Simulation summary

We ran transition-state theory on HSE06-D3(BJ)//r²SCAN+rVV10 on the ligand transfer F* + SnCl4 → Cl* + SnFCl3, which hands Cl to a top Ga atom (originally bonded to 3 F and 2 O) on fluorinated β-Ga<sub>2</sub>O<sub>3</sub>(010) with 11.6 F/nm² (1.37 nm² cell) (remark: r2SCAN+rVV10 missed its lab check on barriers; a higher saddle may lie on the way; a lower path may exist; the barrier may be largely the molecule's release from another site; the products lie above the transition state; the surface is metastable, as it has a lower form) and found that its log10 of the surface reaction rate constant in s⁻¹ at 150 °C, from the adsorbed state is 5.7, its log10 of the surface reaction rate constant in s⁻¹ at 250 °C, from the adsorbed state is 7.1 and its log10 of the surface reaction rate constant in s⁻¹ at 350 °C, from the adsorbed state is 8.0. When Se on O's site in wurtzite ZnO (P63mc) (charge +2, atom: Zn with 4 O at 1.91 to 2.18 Å, 1 Se at 2.61 Å and 2 Zn at 2.72 Å, 2.6 Å from the defect) is calculated with r²SCAN ΔSCF (remark: such values missed their lab check, which had only other elements), the Zn 2p XPS chemical shift relative to the defect-free host is 1.36 eV, the Zn 2p BE shift due to initial-state effects, relative to the perfect lattice is 1.61 eV and the ΔE<sub>B</sub>(Zn 2p) due to final-state effects (vs. the pristine host) is -0.25 eV. When an O vacancy in amorphous In-Ga-Zn oxide (In:Ga:Zn = 2:1:2) (161-atom sample no. 4) is calculated with r²SCAN + transition-state theory (remark: a learned potential made the glass; not checked against measurements; corrected for the glass's own relaxation), the activation energy for defect diffusion (charge +2, 100–400 °C) is 1.40 eV and the log D<sub>0</sub> (base 10, D<sub>0</sub> in cm²/s) from the Arrhenius relation D = D<sub>0</sub> exp(-E<sub>a</sub>/kT), q = +2, 100 to 400 °C is -1.4. We ran PBEsol ΔSCF on HSE06+D3(BJ) geometries on an O atom (bonded to 3 Al at 1.76 to 1.87 Å; 1.2 Å into the amorphous Al2O3 from the interface) in a stack of non-crystalline Al<sub>2</sub>O<sub>3</sub> on top of a single WSe<sub>2</sub> monolayer (remark: atoms' shifts narrowly missed their lab check; one small model of the interface) and found that its ΔBE(O 1s) vs. the amorphous Al<sub>2</sub>O<sub>3</sub> interior mean is 0.05 eV, its initial-state contribution to the O 1s core-level shift relative to the mean line inside the amorphous Al<sub>2</sub>O<sub>3</sub> is 0.42 eV and its core-hole screening contribution to the O 1s shift with respect to the average line in the interior of the amorphous Al<sub>2</sub>O<sub>3</sub> is -0.37 eV. When the reaction Cl* + H* → HCl(g) (recombinative desorption) at neighbouring atoms of two dimers in one row (Si-Cl and Si-H) on otherwise bare Si(001)-(2×1) strained +1.5% in plane (2.44 nm² cell) is calculated with RPBE//r²SCAN+rVV10 (remark: not checked against measurements), the reaction energy including product desorption is 2.12 eV. When the reaction CH<sub>3</sub>CH<sub>2</sub>C(O)CHCHCHCH* + O* → CH<sub>3</sub>CH<sub>2</sub>C(O)CHCHCHC* + OH* on the Ru(0001) surface is calculated with rev-vdW-DF2 (remark: not checked against measurements), the Δ<sub>r</sub>E for separately adsorbed species is 0.40 eV. When a nearest-neighbor Mg<sub>Si</sub>–V<sub>O</sub> pair in alpha-quartz SiO<sub>2</sub> (P3<sub>2</sub>21) (charge -1, spin 1/2, about C1 symmetry, nucleus: O with 1 Si at 1.56 Å and 1 Mg at 1.84 Å, 3.38 Å from the atom with the most spin) is calculated with DFT-HSE06, the isotropic part of the ¹⁷O hyperfine tensor is -13.6 MHz, the uniaxial hyperfine constant b of the oxygen-17 nucleus (A∥ = a + 2b) is -2.98 MHz, the nuclear quadrupole coupling constant of ¹⁷O is -2.60 MHz, the EFG asymmetry (V<sub>xx</sub> − V<sub>yy</sub>)/V<sub>zz</sub> is 0.07, the Voronoi spin population of the atom is 0.021 electrons and the integrated s spin density inside the atomic PAW sphere is 0.002 electrons. We ran RPBE on r²SCAN+rVV10 geometries on Cu adatom on free-standing 1L 1H-WSe<sub>2</sub> with one V_W point defect (remark: not checked against measurements; assumes that the spin changes freely; leaving the opening costs more) and found that its through-layer migration barrier for an atom landing on the upper face, relative to its landing site is 0.14 eV and its penetration barrier from below, relative to the landing site is 0.14 eV. When cleavage on the (100) plane of CoSi2 (Fm-3m) (fluorite-type structure, cut between atomic planes 1.33 Å apart, with Co outermost on one side and Si on the other) is calculated with DFT-r2SCAN (remark: r2SCAN probably overstates the clean faces' magnetism), the rigid decohesion energy at an opening of 1.4 Å is 3.467 J/m2, the rigid decohesion energy at an opening of 1.9 Å is 4.300 J/m2, the rigid decohesion energy at an opening of 2.6 Å is 4.866 J/m2, the rigid decohesion energy at an opening of 3.6 Å is 5.132 J/m2 and the decohesion energy for complete rigid separation is 5.243 J/m2. We ran LAK ΔSCF on r²SCAN geometries on an O atom (of a hydroxyl; neighbours Zn at 2.02 Å (which has 4 O), Ga at 2.14 Å (6 O), In at 2.28 Å (5 O); H at 0.972 Å; 0.97 Å from the defect) at interstitial H (charge +1; as a hydroxyl; nearest metals Zn at 2.4 Å, Zn at 2.5 Å, Ga at 2.6 Å, Zn at 2.7 Å and In at 2.7 Å) in amorphous InGaZnO_x (In/Ga/Zn molar ratio 1/3/2) (remark: a learned potential made the glass; without the cell's charged background, about 0.2 eV higher per unit of positive charge) and found that its O 1s core-level binding energy shift relative to the O average in the defect-free film is 1.62 eV. We ran optB88-vdW//r²SCAN+rVV10 on tricarbonyl(1,3-cyclohexadiene)ruthenium adsorbed on a full inhibitor layer of butanal (bound by butanal → C4H7O* + ½ H2; 5.6 per nm²) on bare TiN(100) slab (1.78 nm² cell) (remark: not checked against measurements; its electronic state is in doubt) and found that its energy change on adsorption of the intact molecule (negative if bound) is -0.84 eV. We ran r²SCAN-D4//ωB97X-D3(BJ) on the gas-phase dissociative electron attachment e⁻ + NbCl → Nb⁻ + Cl (remark: not checked against measurements; an atom's spin-orbit lowering may be too small) and found that its thermochemical threshold at 0 K is 4.04 eV.